Simulation summary

formula, functional, formation energy with respect to the atom in crystalline silicon [eV], energy change ΔE of the diffusion jump [eV]
"Si hopping along O-Si⁴⁺-O at a Si(001)/SiO2 interface, model A (around 29: Si-O-Si 148° and 165°)", HSE06, 3.35, 1.43